Calculated properties

With HSE06 ΔSCF on r2SCAN+rVV10 geometries, we obtain for a C atom (in C9H21O3Ti; bonded to H, O and 2 C; one of 3 alike) of the adsorbed product of the step Si-H* + Ti(OiPr)4 → Si-Ti(OiPr)3* + iPrOH on Si0.5Ge0.5(100)-(2×1), with one H on each dimer atom (coverage 0.82 per nm²) (remark: not checked against measurements; one random arrangement of the alloy; the product may have lower forms) a core-level C 1s binding-energy shift (relative to C bonded to H, O and 2 C in gaseous Ti(OiPr)4) of -0.44 eV.
With r2SCAN ΔSCF on r2SCAN+rVV10 geometries, we obtain for a C atom (in a molecule with no bond to the surface; bonded to 2 H, C and P; one of 3 alike) of intact adsorbed PEt3 on (101) face of alpha-cristobalite SiO2 carrying 4.9 hydroxyls per square nanometre as single silanols (coverage 0.61 per nm²) (remark: not checked against measurements) a core-level C 1s binding-energy shift (relative to C bonded to 2 H, C and P in gaseous PEt3) of 0.18 eV, an initial-state part of the C 1s shift (relative to C bonded to 2 H, C and P in gaseous PEt3) of 0.73 eV and a final-state (screening) part of the C 1s shift (relative to C bonded to 2 H, C and P in gaseous PEt3) of -0.55 eV.
Calculations on a C atom (in CH3; bonded to 3 H, and to Ga of the surface) of reacted AlMe2Cl (split into CH3AlCl (on Ga and O) and CH3 (on Ga)) on clean β-Ga2O3(010) surface (coverage 0.73 per nm²) with PBEsol ΔSCF on r2SCAN+rVV10 geometries (remark: not checked against measurements; the surface is metastable, as it has a lower form; other products may be lower) yield a shift in C 1s binding energy from that of C bonded to 3 H and Al in gas-phase dimethylaluminum chloride (DMAC) of -0.79 eV.
With HSE06 ΔSCF on r2SCAN+rVV10 geometries, we obtain for a C atom (in C5HF6O2; bonded to O and 2 C; one of 2 alike) of reacted hexafluoroacetylacetone (enol) (split into C5HF6O2 (on Hf) and H (on O)) on bare monoclinic-phase HfO2 (-111) substrate (coverage 0.76 per nm²) (remark: not checked against measurements; other products may be lower; less sure, as electrons probably drifted into a level that the hole pulls down) a core-level C 1s binding-energy shift (relative to C bonded to O and 2 C in gaseous Hhfac, a mean over 2 such atoms) of -1.36 eV.
With r2SCAN ΔSCF on r2SCAN+rVV10 geometries, we obtain for a C atom (bonded to H, C and 2 Co, and to Al of the surface) of intact adsorbed dicobalt hexacarbonyl tert-butylacetylene on clean α-Al2O3(0001) slab (coverage 0.73 per nm²) (remark: not checked against measurements; a bond of the surface opens) a core-level C 1s binding-energy shift (relative to C bonded to H, C and 2 Co in gaseous CCTBA) of 0.07 eV, an initial-state part of the C 1s shift (relative to C bonded to H, C and 2 Co in gaseous CCTBA) of 0.84 eV and a final-state (screening) part of the C 1s shift (relative to C bonded to H, C and 2 Co in gaseous CCTBA) of -0.77 eV.
With RPBE ΔSCF on r2SCAN+rVV10 geometries, we obtain for a C atom (in C8H24N4Ta; bonded to 3 H and N; one of 8 alike) of reacted Ta(NMe2)5 (split into C8H24N4Ta (on Ru) and C2H6N (on Ru)) on bare Ru(0001) (coverage 0.99 per nm²) (remark: not checked against measurements; other products may be lower) a C 1s binding energy plus the adsorbate-free surface's work function, minus the 1s binding energy of C bonded to 3 H and N in gas-phase Ta(NMe2)5 of -0.11 eV.
Calculations on a C atom (bonded to 3 H and N; one of 8 alike) of intact adsorbed Ti(NMe2)4 on (111) surface of iridium with 25% of its fcc hollows occupied by oxygen in a 2×2 superstructure (coverage 0.98 per nm²) with r2SCAN ΔSCF on r2SCAN+rVV10 geometries (remark: not checked against measurements; partly dissociated, with a bond stretched by over 18%) yield a core-level C 1s binding-energy shift (relative to C bonded to 3 H and N in gaseous Ti(NMe2)4, a mean over 8 such atoms, after adding the adsorbate-free surface's work function) of -0.60 eV, an initial-state part of the C 1s shift (relative to C bonded to 3 H and N in gaseous Ti(NMe2)4, a mean over 8 such atoms, after adding the adsorbate-free surface's work function) of 1.32 eV and a final-state (screening) part of the C 1s shift (relative to C bonded to 3 H and N in gaseous Ti(NMe2)4, a mean over 8 such atoms, after adding the adsorbate-free surface's work function) of -1.92 eV.
Calculations on a C atom (bonded to 3 H and C) of intact adsorbed AlH3(NEtMe2) on adsorbate-free Cu (111) facet (coverage 1.14 per nm²) with r2SCAN ΔSCF on r2SCAN+rVV10 geometries (remark: not checked against measurements; at best metastable, as a reacted form is lower; the hole is probably overscreened in this small cell; a charge-transfer final state, so the main line may lie higher) yield a core-level C 1s binding-energy shift (relative to C bonded to 3 H and C in gaseous AlH3(NEtMe2), after adding the adsorbate-free surface's work function) of -0.07 eV and a final-state (screening) part of the C 1s shift (relative to C bonded to 3 H and C in gaseous AlH3(NEtMe2), after adding the adsorbate-free surface's work function) of -1.41 eV.
Calculations on a C atom (bonded to 3 H and Al; C-Al 1.96 Å) of intact adsorbed AlMe2Cl on β-Si3N4(10-10) with 4.5 NH2 and 4.5 NH per nm² (coverage 0.76 per nm²) with HSE06 ΔSCF on r2SCAN+rVV10 geometries (remark: not checked against measurements) yield a shift in C 1s binding energy from that of C bonded to 3 H and Al in gas-phase dimethylaluminum chloride (DMAC) of -2.24 eV.
With PBEsol ΔSCF on r2SCAN+rVV10 geometries, we obtain for a C atom (in C6H5CoO; bonded to H, 2 C and Co; one of 5 alike) of the adsorbed product of the step CoCp(CO)2 → Co(C5H5)(CO)* + CO* on adsorbate-free Pd (111) facet (coverage 0.95 per nm²) (remark: not checked against measurements; may be in another magnetic state; the product may have lower forms) a core-level C 1s binding-energy shift (relative to C bonded to H, 2 C and Co in gaseous CoCp(CO)2, after adding the adsorbate-free surface's work function) of -1.51 eV.
With HSE06 ΔSCF on r2SCAN+rVV10 geometries, we obtain for a C atom (bonded to 3 H and C; C-C 1.53 Å) of intact adsorbed AlEt3 on monoclinic ZrO2(-111) hydroxylated to 4.5 bridged OH groups/nm² (coverage 0.75 per nm²) (remark: not checked against measurements; a bond of the surface opens) a carbon 1s core-electron binding energy shift (ΔCEBE) relative to the C site bonded to 3 H and one C in gaseous Al(C2H5)3 of -1.06 eV.
With r2SCAN ΔSCF, we obtain for a defect pair of a C-on-Si antisite and a Ti-for-Si substitution (C_Si–Ti_Si) in 4H-SiC (4H polytype, charge 0, on the Si site with 4 C at 1.88 to 1.89 Å, atom: C with 3 Si at 1.86 Å and 1 Ti at 2.02 Å, 2.0 Å from the defect) (remark: such values missed their lab check) a C 1s core-level shift relative to the same site in the perfect crystal of -0.54 eV, a C 1s core-level binding energy shift relative to the average over C sites in the perfect crystal of -0.57 eV, an initial-state contribution to the C 1s core-level shift relative to the same site in the perfect crystal of -0.40 eV and a screening contribution to the C 1s binding-energy shift with respect to the corresponding site in the pristine crystal of -0.14 eV.
With r2SCAN ΔSCF on r2SCAN+rVV10 geometries, we obtain for a C atom (in C2H5N; bonded to 3 H and N) of the adsorbed product of the step NMe2* → MeN=CH2* + H* (earlier: NMe2 is adsorbed alone) on bare W(110) (coverage 0.88 per nm²) (remark: not checked against measurements; the product may have lower forms) a core-level C 1s binding-energy shift (relative to C bonded to 3 H and N in gaseous HNMe2, after adding the adsorbate-free surface's work function) of -1.08 eV, an initial-state part of the C 1s shift (relative to C bonded to 3 H and N in gaseous HNMe2, after adding the adsorbate-free surface's work function) of 1.48 eV and a final-state (screening) part of the C 1s shift (relative to C bonded to 3 H and N in gaseous HNMe2, after adding the adsorbate-free surface's work function) of -2.56 eV.
Calculations on a C atom (bonded to 3 H and C; C-C 1.55 Å) of intact adsorbed ZnEt2 on AlN(0001), with three F for every four top Al atoms (coverage 1.00 per nm²) with r2SCAN ΔSCF on r2SCAN+rVV10 geometries (remark: not checked against measurements; the slab has an unscreened polarization field; at best metastable, as a reacted form is lower; a bond of the surface opens) yield a carbon 1s binding-energy shift relative to gas-phase Zn(C2H5)2 C bonded to 3 H and C of 1.07 eV, an initial-state part of the C 1s shift (relative to C bonded to 3 H and C in gaseous ZnEt2) of 2.61 eV and a ΔEFS(C 1s) relative to C bonded to 3 H and C in gaseous ZnEt2 of -1.54 eV.
Calculations on Mg on C's site next to Sn on C's site in C in Fd-3m (charge 0, atom: C with 3 C at 1.49 to 1.61 Å, 1 Mg at 1.85 Å and 1 Sn at 2.32 Å, 1.8 Å from the defect) with r2SCAN ΔSCF (remark: such values missed their lab check; one k-point can split like atoms by about 0.3 eV) yield a C 1s XPS chemical shift relative to the defect-free host of -1.78 eV, an initial-state contribution to the C 1s core-level shift relative to the perfect crystal of -1.55 eV and a screening contribution to the C 1s binding-energy shift with respect to the pristine crystal of -0.23 eV.
With r2SCAN ΔSCF on r2SCAN+rVV10 geometries, we obtain for a C atom (in C6H19N2Si, which has no bond to the surface; bonded to 3 H and N; C-N 1.49 Å; one of 3 alike) of reacted SiMe2(NMe2)2 (turned into C6H19N2Si (with H from the slab, with no bond to the surface)) on fully oxygen-covered TiN(111), with the O adatoms extending the N sublattice and a third of them carrying H (coverage 1.08 per nm²) (remark: not checked against measurements; an idealized termination; other products may be lower; the hole is probably overscreened in this small cell; a charge-transfer final state, so the main line may lie higher) an EB(C 1s) + Φ(adsorbate-free surface) − EB(C 1s, C bonded to 3 H and N in SiMe2(NMe2)2 gas) of 0.04 eV.
Calculations on a C atom (in C3H9Si; bonded to 3 H and Si; one of 3 alike) of the adsorbed product of the step SiMe3(NMe2) → SiMe3* + NMe2* on adsorbate-free Rh (111) facet (coverage 1.01 per nm²) with PBEsol ΔSCF on r2SCAN+rVV10 geometries (remark: not checked against measurements; the product may have lower forms) yield a core-level C 1s binding-energy shift (relative to C bonded to 3 H and Si in gaseous SiMe3(NMe2), after adding the adsorbate-free surface's work function) of -1.20 eV.
Calculations on a C atom (in C2H6Ga; bonded to 3 H and Ga; one of 2 alike) of the adsorbed product of the step Ge-H* + GaMe3 → Ge-GaMe2* + CH4 on (2×1)-reconstructed Ge(100) surface with each dimer atom capped by one H (coverage 0.78 per nm²) with HSE06 ΔSCF on r2SCAN+rVV10 geometries (remark: not checked against measurements; the product may have lower forms) yield a C 1s BE shift relative to C coordinated to 3 H and one Ga in trimethylgallium (TMG) vapor of -1.17 eV.
Calculations on a C atom (in C8H25HfN4; bonded to 3 H and N; one of 8 alike) of reacted Hf(NMe2)4 (split into C6H18HfN3 (on O) and C2H7N (with H from the slab, with no bond to the surface)) on GaN(10-10), with one OH on each top Ga and one H on each top N (coverage 1.01 per nm²) with PBEsol ΔSCF on r2SCAN+rVV10 geometries (remark: not checked against measurements; other products may be lower) yield a C 1s core-level shift (CLS) vs. C bonded to 3 H and N in gas-phase TDMAH, averaged over 8 such atoms of -0.99 eV.
Calculations on a C atom (in C4H10AlO; bonded to 3 H and C; one of 2 alike) of the adsorbed product of the step O-H* + AlMe2(OiPr) → O-AlMe(OiPr)* + CH4 on hydroxylated hexagonal La2O3(0001), with 10.0 OH per nm² (coverage 0.83 per nm²) with r2SCAN ΔSCF on r2SCAN+rVV10 geometries (remark: not checked against measurements; one of several forms of this termination; the surface is metastable, as it has a lower form; the product may have lower forms; a little less sure, as it converged slowly) yield a C 1s binding energy shift relative to C bonded to 3 H and C in gas-phase AlMe2(OiPr) of -1.31 eV and a screening (final-state) part of the C 1s binding-energy shift vs. C bonded to 3 H and C in gas-phase dimethylaluminum isopropoxide of -0.90 eV.
With PBEsol ΔSCF on r2SCAN geometries, we obtain for B on N's site next to C on N's site in h-BN in P63/mmc (at the measured lattice, charge -1, atom: C with 3 B at 1.49 to 1.51 Å, part of the defect) (remark: such values missed their lab check) a ΔEB(C 1s) relative to C_N (q = -1) of 0.82 eV.
With PBEsol ΔSCF on r2SCAN+rVV10 geometries, we obtain for a C atom (in C6H14N; bonded to H, N and 2 C; one of 2 alike) of the adsorbed product of the step SiH3* → SiH2* + H* (earlier: SiH3(NiPr2) dissociates at its bond to NiPr2) on bare wurtzite ZnO(10-10) (coverage 0.75 per nm²) (remark: not checked against measurements; the product may have lower forms) a core-level C 1s binding-energy shift (relative to C bonded to H, N and 2 C in gaseous SiH3(NiPr2)) of -1.30 eV.
Calculations on a C atom (bonded to 1 H at 1.09 Å, 1 C at 1.68 Å and 2 Si at 1.86 Å; 0.5 Å from the defect's centre; 0.1 Å into the amorphous SiO2 from the interface at the Si face (0001) of 4H-SiC) at a C dangling bond (backed by three Si, a C adatom over a second-layer C) with added H (charge +2; 0.5 Å into the amorphous SiO2 from the interface at the Si face (0001) of 4H-SiC) in a stack of polar-face SiO2/4H-SiC interface model 2 with PBEsol ΔSCF on HSE06 geometries (remark: atoms' shifts narrowly missed their lab check; one small model of the interface; the defect has rebonded away from its first site; a final state kept from drawing electrons into an empty level) yield a defect-induced shift in the C 1s binding energy of the same atom of 2.19 eV, an initial-state term of ΔEB(C 1s) relative to the same atom in the defect-free model of 2.03 eV and a final-state contribution to the C 1s core-level shift relative to the same atom without the defect of 0.16 eV.
With HSE06 ΔSCF on r2SCAN+rVV10 geometries, we obtain for a C atom (bonded to H, O and C) of intact adsorbed MeCHO on hydroxylated anatase TiO2(001) at a terminal OH coverage of 4.7 nm⁻² (coverage 0.78 per nm²) (remark: not checked against measurements; the real surface's full reconstruction is left out; at best metastable, as a reacted form is lower; less sure, as electrons probably drifted into a level that the hole pulls down) a core-level C 1s binding-energy shift (relative to C bonded to H, O and C in gaseous MeCHO) of -0.43 eV.
With r2SCAN ΔSCF on r2SCAN+rVV10 geometries, we obtain for a C atom (in CHF2; bonded to H and 2 F, and to N of the surface) of reacted CF2 (turned into CHF2 (with H from the slab, on N)) on Si(100)-(2×1) slab with one NH2 at the same end of every dimer in a row and one H at the opposite end (coverage 0.85 per nm²) (remark: not checked against measurements; other products may be lower; less sure, as electrons probably drifted into a level that the hole pulls down) a C 1s core-level shift with respect to C bound to 2 F atoms in gaseous CF2 of -3.68 eV and a final-state contribution to the C 1s core-level shift relative to C bonded to 2 F in gas-phase CF2 of -3.01 eV.
Calculations on a C atom (bonded to 3 H and C; one of 2 alike) of intact adsorbed iPrOH on Mo(110), with half a layer of O in threefold hollows (2×1) (coverage 0.89 per nm²) with PBEsol ΔSCF on r2SCAN+rVV10 geometries (remark: not checked against measurements; the hole is probably overscreened in this small cell) yield a core-level C 1s binding-energy shift (relative to C bonded to 3 H and C in gaseous iPrOH, a mean over 2 such atoms, after adding the adsorbate-free surface's work function) of -0.20 eV.
Calculations on a C atom (bonded to H and 2 C, and to 3 Ta of the surface; one of 2 alike) of intact adsorbed HfCp(NMe2)3 on adsorbate-free Ta (110) facet (coverage 0.81 per nm²) with RPBE ΔSCF on r2SCAN+rVV10 geometries (remark: not checked against measurements; partly dissociated, with a bond stretched by over 18%) yield a core-level C 1s binding-energy shift (relative to C bonded to H, 2 C and Hf in gaseous HfCp(NMe2)3, after adding the adsorbate-free surface's work function) of -0.42 eV.